TiMoSi in P3m1 / PBEsol / resistivity times mean free path, ρλ (along c) 19.30 10⁻¹⁶ Ω m²
hexagonal ReC2 in P6_3/mmc, at the lattice parameters of ReB2 / r2SCAN / resistivity times mean free path, ρλ (along c) 5.208 10⁻¹⁶ Ω m²